Simulation summary

Calculations on Si:Zn (Fd-3m, 3.12 at.% substitutional, N_Zn = 1.5×10²¹ cm⁻³) (periodic array of neutral dopants, at the undoped r2SCAN lattice, no spin-orbit coupling) with r²SCAN (remark: the same calculation in HSE06 missed its lab check) yield a rigid-band m*_opt of the dopant-free host at matched hole concentration of 0.433 m_e and an unscreened plasma frequency ħω_p (rigid-band model of the undoped host, same hole density) of 3.14 eV. With RPBE//r2SCAN+rVV10, we obtain for the reaction H(g) + F* → HF(g) (abstraction by a radical) at a surface Ge atom on Ge(001)-(2×1):F (2.56 nm² cell) (remark: not checked against measurements) an energy of the separated products relative to the separated reactants of -1.55 eV. With HSE, we obtain for a silver atom occupying a zinc lattice site in ordered ZnSe₀.₂₅S₀.₇₅ (P4̄3m) (an ordered alloy) a 0–0 transition energy for electron capture starting from charge state 0 of 2.38 eV, a structural relaxation energy after a defect of charge 0 captures an electron of 0.25 eV, an average phonon energy ⟨ħω⟩ for electron trapping at a defect of charge 0 of 30 meV, a HR factor S, lower limit (e⁻ capture, charge state 0) of 8.2, a classical barrier for nonradiative electron capture in the 0 charge state of 4.56 eV and an emission maximum assuming radiative electron capture by a center of charge 0 of 2.13 eV. With DD-PBE0 on HSE06 geometries, we obtain for a defect pair of a magnesium atom occupying a hafnium lattice site and a carbon atom occupying an oxygen lattice site in ordered Hf₀.₅Zr₀.₅O₂ (Pc) (polar orthorhombic phase, Hf and Zr in alternate (001) planes, charge +1, spin 1/2, on the O site with 2 Hf and 1 Zr at a mean 2.11 Å, about C1 symmetry, nucleus: Hf with 6 O at 2.10 to 2.27 Å and 1 C at 2.26 Å, 2.26 Å from the atom with the most spin) (remark: this charge is never the stable one) a spin density integrated over the atom's Voronoi cell of 0.056 electrons. With HSE, we obtain for a defect pair of a carbon-site vacancy and a germanium atom occupying a silicon lattice site in 4H-SiC (in its lowest form at each charge) (remark: not checked against measurements) a ΔE^f (q = +2, E_F = E_v, hydrostatic, ΔV/V_0 = -1.5%) of 36 meV, a ΔE^f (q = +2, E_F = E_v, hydrostatic, ΔV/V_0 = +1.5%) of -45 meV, a formation energy at -2% (001) biaxial strain relative to the unstrained crystal, charge state +2, Fermi level at the valence band maximum of 135 meV, a formation energy at +2% (001) biaxial strain relative to the unstrained crystal, charge state +2, Fermi level at the valence band maximum of 89 meV, a strain-induced shift in formation energy for the lowest-energy defect orientation, uniaxial stress along [100], -1% strain, q = +2, E_F = E_VBM of 123 meV and a strain-induced shift in formation energy for the lowest-energy defect orientation, uniaxial stress along [100], +1% strain, q = +2, E_F = E_VBM of 34 meV. Calculations on an orthorhombic (Pca2_1) Hf₀.₅Zr₀.₅O₂(111) ferroelectric capacitor with Ru(0001) electrodes at zero bias (6 cation planes thick, ordered alloy, hcp Ru strained to fit the film, abrupt single-domain model, polarization counted from cubic fluorite, with Al in place of the metal of the electrode's first plane at its top interface, polarized toward the top interface) with r2SCAN+rVV10 (remark: the same calculation in HSE06 missed its lab check) yield an electron Schottky barrier height with polarization pointing away from the interface of 1.72 eV, a conduction-band offset from the electrode Fermi level (P toward the interface) of 1.40 eV, a depth of the valence-band maximum below the electrode Fermi level (P away from the interface) of 2.85 eV and an E_F − E_V at the interface that the polarisation points towards of 3.17 eV. With ωB97M-V/SMD//B3LYP-D4, we obtain for the aqueous cleavage of the Si-Si bond of Si(NH2)3-SiH3 (a cluster model of silicon-rich nitride) by water (3 further explicit waters, in pure water, associative path) (remark: this method missed its lab check) a G_rel of the product complex (25 °C, reference: infinitely separated reactants) of -125.9 kJ/mol. With ωB97M-V//ωB97X-D3(BJ), we obtain for gaseous MgCp(SiMe3) (name: (cyclopentadienyl)(trimethylsilyl)magnesium) a Si 3p character of the vertically ionized orbital of 48 %, a Mg 3s character of the vertically ionized orbital of 21 %, a C 2p character of the vertically ionized orbital of 12 %, a H 1s character of the vertically ionized orbital of 9 %, a Si 3s character of the vertically ionized orbital of 5 % and an ionized-orbital character not attributable to occupied free-atom shells (vertical ionization) of 4 %. Calculations on an O atom (bonded to 4 In; 3.59 Å from the defect) at interstitial H (charge +1; as a hydroxyl; nearest metals In at 2.4 Å, In at 2.4 Å, In at 2.5 Å, In at 2.7 Å and In at 3.5 Å) in a-In₂O₃ with LAK on r2SCAN geometries (remark: such values missed their lab check; a learned potential made the glass; the structure isn't a minimum in HSE06) yield a ¹⁷O quadrupolar coupling constant C_Q of -1.73 MHz. Calculations on the band of the symmetric N-H stretch of weakly hydrogen-bonded NH2 bonded to Si (3 modes per cell) at the reacting site before the step N-H* + RuCp2 → N-Ru(C5H5)* + CpH on β-Si3N4(0001) with 6.0 NH2 and 6.0 NH per nm² (1.5 nm² cell) with GGA-PBEsol (remark: not checked against measurements; rough, from few k-points) yield an in-plane infrared intensity I_x + I_y per cell of 760 km/mol. With DD-r2SCAN, we obtain for a selenium atom occupying an oxygen lattice site in monoclinic ZrO₂ (P2₁/c) (on the O site with 3 Zr neighbours at a mean 2.09 Å, net spin 0 μB at charge +4 and 1 μB at charge +3, in a metastable form at charge +4) (remark: it has rearranged away from the named sites; one charge is never the lowest (negative U); the host also self-traps holes; such values missed their lab check) a vertical luminescence energy for valence-band hole capture, initial defect charge +3 of 0.27 eV and a vertical excitation energy from the VBM to the defect level, initial charge state +4 of 4.06 eV. Calculations on O/Ir(100) with 3.4 O atoms nm⁻² adsorbed on the originally clean surface (1.18 nm² cell) with rev-vdW-DF2//r2SCAN+rVV10 (remark: r2SCAN+rVV10 missed its lab check on level shifts) yield a work function (WF) of 6.08 eV and a change in surface work function compared with the surface before modification of 0.27 eV. Calculations on Cl diffusion along the coincidence interface of Cu(111) with N-terminated WC-type TaN(0001) (matched at 4:3 surface cells, rotated by 30°, TaN strained by -0.6% and -0.6%) with r²SCAN (remark: this method missed its lab check; an idealized interface) yield a migration barrier of the Cl_Cu–V_Cu complex in the [1̄01] direction of 0.87 eV and a migration barrier of the Cl_Cu–V_Cu complex in the [12̄1] direction of 0.87 eV. Calculations on single Al atom on freestanding pristine monolayer 1T-PtS₂ with HSE06+rVV10 on r2SCAN+rVV10 geometries (remark: the same calculation in r2SCAN+rVV10 missed its lab check; at its deepest site the atom has taken the place of one Pt, which it pushed off) yield an E_b at the lowest-energy site, relative to the free atom (positive = bound) of 4.46 eV. Calculations on Sn:ZrO₂ in the antipolar Pbca phase, 6.25 cation% Sn (clamped to the polar phase's (111) plane at +2% biaxial strain, in its own lowest orientation, one quasi-random Zr30Sn2O64 cell) with r2SCAN+rVV10 (remark: not checked against measurements) yield a ΔE vs. polar Pca21 film of 7.1 meV per formula unit. With r²SCAN, we obtain for a tungsten atom occupying an aluminum lattice site in AlN (net spin 3 μB at charge 0 and 4 μB at charge -1) (remark: the spin is unsure; such barriers missed their lab check, and real ones can be far lower) a classical activation energy for electron capture at charge 0, from the CC diagram of 0.02 eV and an electron capture barrier from Marcus theory (initial charge state 0) of 0.00 eV. With ωB97M-V/C-PCM//B3LYP-D4, we obtain for the aqueous oxidation of the Si-H bond of SiH(NH2)2-H (a cluster model of hydrogen-rich nitride or polysilazane) by HO2⁻ (3 further explicit waters, etchant at 1 mol/L, multistep oxidation) (remark: this method missed its lab check; probably too high, as this functional overestimates saddles with a long O-O bond) a Gibbs energy of the fourth transition state relative to the separated reactants (H-O forms, Si-H breaks, O-O breaks and H transfer, 25 °C) of 54.5 kJ/mol. Calculations on the reaction Ir(Me-amd)(CO)* → Ir(Me-amd)* + CO* on Si-terminated IrSi(011) (axes b < a < c) precovered with 15.3 Si per nm² (1.57 nm² cell, Me-amd: N,N'-dimethylacetamidinate) with harmonic transition-state theory on rev-vdW-DF2 (remark: this method missed its lab check on clean surfaces' barriers; the surface itself rearranges; the layer is metastable) yield a log10 k_fwd (s⁻¹) at 200 °C of 4.0, a log10 k_fwd (s⁻¹) at 300 °C of 5.8 and a log10 k_fwd (s⁻¹) at 400 °C of 7.0. Calculations on an O atom (bonded to 2 In and 1 Zn; 3.96 Å from the defect) at interstitial H (charge +1; as a hydroxyl; nearest metals Zn at 2.4 Å, Zn at 2.4 Å, Zn at 2.7 Å, In at 2.8 Å and Ga at 2.9 Å) in low-density amorphous InGaZnO₄ (5.24 g/cm³) with HSE06 on r2SCAN geometries (remark: such values missed their lab check; a learned potential made the glass; includes a lasting rearrangement of the glass) yield a ¹⁷O quadrupolar coupling constant C_Q of 3.78 MHz. With r²SCAN, we obtain for a defect pair of a zirconium atom occupying an yttrium lattice site and a silicon atom occupying an yttrium lattice site in C-type Y₂O₃ (charge -1, C1 symmetry, local vibrational mode: the highest of 2 found about its light atoms, mainly a stretch of O-Si) (remark: its lab check passed, but had no case like this) a ²⁸Si→³⁰Si isotope shift of the harmonic frequency for the defect's Si atom of -6.8 1/cm and a harmonic isotopic shift on replacing ¹⁶O with ¹⁸O at a site 1.71 Å from the defect's Si of -25.7 1/cm. With TASK on r2SCAN+rVV10 geometries, we obtain for a shorted capacitor of polar (Pca21) HfO2 (001) between W(110) electrodes (8 cation planes thick, bcc W strained to fit the film, abrupt single-domain model, polarization counted from cubic fluorite, with 1/2 H added for each outermost cation at its top interface, at the bottom electrode) (remark: the same calculation in r2SCAN+rVV10 missed its lab check; includes any change in the interface's bonding) a Φ_n(P away from electrode) − Φ_n(P toward electrode) of -0.51 eV. Calculations on an Al vacancy near the interface of Si3N4 on the polar faces of Al0.25Ga0.75N (5.8 Å into the Al0.25Ga0.75N from interface 1, the metal face, (0001), of Al0.25Ga0.75N against Si3N4, at a site bonded to 4 N) with TASK (remark: one site in one model; the defect moves or rebonds away from this site; the same calculation in HSE06 missed its lab check) yield an effective U for charge state +3 of 0.95 eV, an effective U for charge state +2 of -0.61 eV, an effective U for charge state +1 of -0.45 eV and an effective U for charge state 0 of 1.19 eV. With r2SCAN+rVV10, we obtain for an O atom (bonded to 2 H, and to Hf of the surface; donating 2 H bonds to O) of intact adsorbed H2O on hydroxylated (001) surface of monoclinic HfO₂ with 7.6 bridging OH groups per nm² (coverage 0.95 per nm²) a shortest O–H bond length of 0.97 Å, a d_max(O–H) of 0.98 Å, an adsorbate–surface O–Hf bond length of 2.34 Å, a closest H···O contact among donated hydrogen bonds of 2.16 Å and a height h above the top non-H atom of the adsorbate-free slab of 0.9 Å. Calculations on an O atom (bonded to 2 Ga and 1 Zn; 3.99 Å from the defect) at interstitial H (charge -1; as H on metal; nearest metals Zn at 1.6 Å, Zn at 1.8 Å, Ga at 3.2 Å, Ga at 3.4 Å and Zn at 3.5 Å) in amorphous Ga-Zn oxide (Ga:Zn = 1:2) with r²SCAN (remark: not checked against measurements; a learned potential made the glass; usually not the lowest form at this charge; includes a lasting rearrangement of the glass; without the cell's charged background, about 0.2 eV higher per unit of positive charge; with the core hole its sign may differ) yield an initial-state O 1s core-level shift (CLS) from the mean O binding energy in the defect-free film of 0.41 eV and a ΔE_B(O 1s, initial state) with respect to the same site in the defect-free cell of -0.11 eV. Calculations on diffusion of Si along the Σ3 (111) symmetric tilt grain boundary with a [11̄0] tilt axis in bcc Mo with RPBE (remark: the same calculation in r2SCAN missed its lab check) yield an activation energy Q for diffusion parallel to [11̄0], incl. any defect formation of 1.81 eV, an activation energy Q for diffusion parallel to [112̄], incl. any defect formation of 1.81 eV, an activation energy in the easiest direction minus the bulk value of -1.98 eV and an E_a,gb(min) − E_a,bulk + ΔE_seg of -2.84 eV. With PBE0-D3(BJ)//ωB97X-D3(BJ), we obtain for the reactant complex of the gas-phase protolysis IrClF5 + HCl → IrCl2F4 + HF (quartet) (remark: not checked against measurements; strong spin-orbit coupling is left out) a H − H(separated reactants) at 298 K of 5.5 kJ/mol. With r²SCAN, we obtain for La on Ta's site in amorphous Ta4N (mean over sites) (remark: not checked against measurements; a learned potential made the glass; only 1 site gave a value; sites were chosen for an easy hop of the host's atom) a binding energy of the solute–V_Ta pair at neighbouring sites (positive = bound) of -0.07 eV, a ΔE‡ for the hop into a neighboring Ta vacancy of 0.05 eV and an activation energy of the vacancy hop relative to that of Ta itself (difference in barriers minus vacancy binding) of -1.44 eV. With PBEsol on rescaled r2SCAN geometries, we obtain for the Ti-F pair (Ti on Cu's site and F on Cu's site) in Cu (Fm-3m) (108-site supercell, 1.90 Å apart, on lattice sites 2.53 Å apart, sharing 4 host neighbours) (remark: the same calculation in r2SCAN missed its lab check on indium's pairs in Cu and Ag) a binding energy of the complex (positive if association is favoured) of 0.767 eV. With HSE, we obtain for a carbon atom occupying a lanthanum lattice site in A-La₂O₃ (net spin 0 μB at charge +1 and 1 μB at charge 0) (remark: one charge is never the lowest (negative U); from an extrapolated curve; such barriers missed their lab check, and real ones can be far lower) a classical activation energy for electron capture at charge +1, from the CC diagram of 0.08 eV and an electron capture barrier from Marcus theory (initial charge state +1) of 0.08 eV. With harmonic transition-state theory on RPBE//rev-vdW-DF2, we obtain for the reaction Si2Cl6* → 2 SiCl3* on Si-terminated C54-TiSi2(111) precovered with 8.8 Si per nm² (1.36 nm² cell) (remark: DFT didn't follow the whole path; the reactant is unbound in this method, so this means little) a log10 k_fwd (s⁻¹) at 200 °C of -3.8, a log10 k_fwd (s⁻¹) at 300 °C of -0.9 and a log10 k_fwd (s⁻¹) at 400 °C of 1.2. Calculations on an In atom (with a share of the trapped electrons; neighbours O at 2.18, 2.21, 2.24 and 2.34 Å; nearest metal Zn at 2.72 Å; 3.32 Å from the defect) at interstitial H (charge -1; as a hydroxyl; nearest metals Zn at 2.5 Å, Zn at 2.6 Å, Zn at 2.7 Å, In at 2.9 Å and Zn at 3.2 Å) in a-InZnO (In:Zn = 1:1) with r²SCAN (remark: such values missed their lab check, which had only other elements; a learned potential made the glass; it may ionize in a larger cell; metals trap two of the electrons, and in HSE06 such forms are almost never as stable as charge +1) yield an indium-115 quadrupolar coupling C_Q of -141 MHz and a quadrupolar asymmetry parameter η_Q of 0.85. Calculations on vacancy-assisted vanadium migration in RhSi (Pnma) (on Rh's site, paired with a vacancy of Rh, axes b < a < c) with optB86b-vdW on r2SCAN geometries (remark: the same calculation in r2SCAN missed its lab check; an upper bound) yield an E_a for diffusion at constant c_v of 2.59 eV.